First-principles data

Q: What does r2SCAN with HSE06 band edges give for the point defect Al_{i} in zinc-blende GeSi (Δμ at the growth limit of lowest defect ΔHf)?
A: The defect formation enthalpy with the Fermi energy at midgap is 3.02 eV.

Task: estimate the r2SCAN with HSE06 band edges result for the point defect Li_{Mg} in CdMg5O6 in C2/m (4h site at (0, 0.17, 0.5), under the most favorable growth conditions for the defect) (remark: further charges may be stable).
Answer: defect formation enthalpy with the Fermi energy at midgap -0.47 eV

Q: What does r2SCAN+rVV10 with HSE06 band edges give for the point defect Br_{Te} in digallium pentatelluride (Ga2Te5) in I4/m (8h site at (0.19, 0.33, 0), under the most favorable growth conditions for the defect) (remark: further charges may be stable)?
A: The defect formation enthalpy with the Fermi energy at midgap is 0.84 eV.

Task: estimate the r2SCAN with HSE06 band edges result for the point defect H_{i} in Ga2Zn3CdAg2S8 in P1 (Δμ at the growth limit of lowest defect ΔHf).
Answer: defect formation enthalpy with the Fermi energy at midgap 1.47 eV

Q: What does r2SCAN+rVV10 with HSE06 band edges give for the point defect K_{i} in AuK2P in Cmcm (Δμ at the growth limit of lowest defect ΔHf)?
A: The defect formation enthalpy with the Fermi energy at midgap is 1.57 eV.

Task: estimate the r2SCAN with HSE06 band edges result for the point defect P_{i} in Al3InP4 in P-43m (Δμ at the growth limit of lowest defect ΔHf) (remark: further charges may be stable).
Answer: defect formation enthalpy with the Fermi energy at midgap 2.88 eV

Q: What does r2SCAN with HSE06 band edges give for the point defect Li_{Mg} in V2MgAg2BaO8 in P-3 (atomic chemical potentials pinned by the products of host decomposition) (remark: further charges may be stable)?
A: The defect formation enthalpy with the Fermi energy at midgap is 0.18 eV.

Task: estimate the r2SCAN+rVV10 with HSE06 band edges result for the point defect C_{As} in K2GeAs2 in Ibam (Δμ at the growth limit of lowest defect ΔHf).
Answer: defect formation enthalpy with the Fermi energy at midgap 3.06 eV

Q: What does r2SCAN+rVV10 with HSE06 band edges give for the point defect Br_{Se} in lanthanum diselenide (LaSe2) in P21/c (Wyckoff 4e, fractional coordinates (0.13, 0.74, 0.13), defect formation energy minimized over allowed chemical potentials) (remark: further charges may be stable)?
A: The defect formation enthalpy with the Fermi energy at midgap is 0.63 eV.

Task: estimate the r2SCAN with HSE06 band edges result for the point defect Al_{Zn} in ZnMgO2 in P3m1 (Δμ at the growth limit of lowest defect ΔHf).
Answer: defect formation enthalpy with the Fermi energy at midgap -0.83 eV

Q: What does r2SCAN with HSE06 band edges give for the point defect H_{i} in SnIn2ZnP4 in I-42m (Δμ at the growth limit of lowest defect ΔHf)?
A: The defect formation enthalpy with the Fermi energy at midgap is 1.37 eV.

Q: What does r2SCAN with HSE06 band edges give for the point defect F_{O} in PtCdGeO5 in C2/c (4e (0, 0.09, 0.25), μi from equilibrium with the host's decomposition phases)?
A: The defect formation enthalpy with the Fermi energy at midgap is 1.58 eV.

Q: What does r2SCAN with HSE06 band edges give for the point defect N_{O} in calcium peroxide (CaO2) in C2/c (atomic chemical potentials pinned by the products of host decomposition)?
A: The defect formation enthalpy with the Fermi energy at midgap is 4.73 eV.

Task: estimate the r2SCAN+rVV10 with HSE06 band edges result for Cd vacancy in Cu2CdSnTeSe3 in Cm (in the growth that favours it most) (remark: further charges may be stable).
Answer: defect formation enthalpy with the Fermi energy at midgap 1.06 eV

Task: estimate the r2SCAN with HSE06 band edges result for Li on Mg's site in AgMgVO4 in Pnma (in equilibrium with the phases into which the crystal would decompose) (remark: further charges may be stable).
Answer: defect formation enthalpy with the Fermi energy at midgap -0.08 eV

Task: estimate the r2SCAN+rVV10 with HSE06 band edges result for the point defect Pd_{i} in palladium selenite (PdSeO3) in C2/m (atomic chemical potentials pinned by the products of host decomposition).
Answer: defect formation enthalpy with the Fermi energy at midgap 1.96 eV

Task: estimate the r2SCAN+rVV10 with HSE06 band edges result for the point defect Pr_{Sn} in SnGeS3 in P21/c (Δμ at the growth limit of lowest defect ΔHf).
Answer: defect formation enthalpy with the Fermi energy at midgap 0.87 eV

Q: What does r2SCAN with HSE06 band edges give for the point defect V_{Au} in AuAg3SeS in I213 (Δμ at the growth limit of lowest defect ΔHf)?
A: The defect formation enthalpy with the Fermi energy at midgap is 0.67 eV.

Task: estimate the r2SCAN with HSE06 band edges result for the point defect Sn_{In} in bixbyite indium oxide in Ia-3 (8a (0, 0, 0), allowed μi giving the lowest defect ΔHf) (remark: Its formation energy is below zero at every Fermi level, so either the crystal takes up this defect in bulk, or a competing phase that would limit it isn't listed).
Answer: defect formation enthalpy with the Fermi energy at midgap -1.76 eV

Q: What does r2SCAN+rVV10 with HSE06 band edges give for S vacancy in Cu2In2Te3S in C2 (in the growth that favours it most)?
A: The defect formation enthalpy with the Fermi energy at midgap is 1.32 eV.

Q: What does r2SCAN with HSE06 band edges give for the point defect N_{O} in Zr3Sr2O8 in C2/m (4i site at (0.1, 0, 0.41), under the growth conditions most favorable for the defect) (remark: further charges may be stable)?
A: The defect formation enthalpy with the Fermi energy at midgap is 1.52 eV.

Task: estimate the r2SCAN with HSE06 band edges result for the point defect O_{i} in Al3GaO6 in R-3 (Δμ at the growth limit of lowest defect ΔHf) (remark: further charges may be stable).
Answer: defect formation enthalpy with the Fermi energy at midgap 4.92 eV

Task: estimate the r2SCAN+rVV10 with HSE06 band edges result for the point defect C_{Sb} in AlGa4Sb5 in R3m (3a (0, 0, 0.85), allowed μi giving the lowest defect ΔHf).
Answer: defect formation enthalpy with the Fermi energy at midgap 2.14 eV

Task: estimate the r2SCAN with HSE06 band edges result for interstitial H in SrGa2O4 in P21/c (in the growth that favours it most).
Answer: defect formation enthalpy with the Fermi energy at midgap 0.08 eV

Task: estimate the r2SCAN with HSE06 band edges result for Zn on Sn's site in BeZnSn2As4 in I-4 (site 2b at 0 0 0.5, in the growth that favours it most) (remark: further charges may be stable).
Answer: defect formation enthalpy with the Fermi energy at midgap 0.22 eV

Task: estimate the r2SCAN+rVV10 with HSE06 band edges result for the point defect V_{H} in C19H9F6O3P in R-3c (18e (0.41, 0, 0.25), μi from equilibrium with the host's decomposition phases) (remark: further charges may be stable).
Answer: defect formation enthalpy with the Fermi energy at midgap 2.36 eV

Q: What does r2SCAN with HSE06 band edges give for Sm on Zn's site in Mg4ZnO5 in C2/m (in the growth that favours it most) (remark: further charges may be stable)?
A: The defect formation enthalpy with the Fermi energy at midgap is 1.86 eV.

Q: What does r2SCAN+rVV10 with HSE06 band edges give for the point defect Li_{Mg} in MgCaSrSbAs in Cmc21 (Δμ at the growth limit of lowest defect ΔHf)?
A: The defect formation enthalpy with the Fermi energy at midgap is 0.42 eV.

Task: estimate the r2SCAN with HSE06 band edges result for the point defect Si_{Sn} in SnCd2SiP4 in I-4 (Δμ at the growth limit of lowest defect ΔHf).
Answer: defect formation enthalpy with the Fermi energy at midgap 0.18 eV

Task: estimate the r2SCAN with HSE06 band edges result for the point defect V_{Si} in GaAgSiS4 in I-4 (Δμ at the growth limit of lowest defect ΔHf) (remark: further charges may be stable).
Answer: defect formation enthalpy with the Fermi energy at midgap 2.16 eV

Q: What does r2SCAN with HSE06 band edges give for the point defect V_{Zn} in ZnCd2MgO4 in Imma (Δμ at the growth limit of lowest defect ΔHf)?
A: The defect formation enthalpy with the Fermi energy at midgap is 2.73 eV.

Q: What does r2SCAN with HSE06 band edges give for the point defect Zr_{Tb} in Bi2TbO4Br in P4/mmm (Δμ at the growth limit of lowest defect ΔHf)?
A: The defect formation enthalpy with the Fermi energy at midgap is -0.64 eV.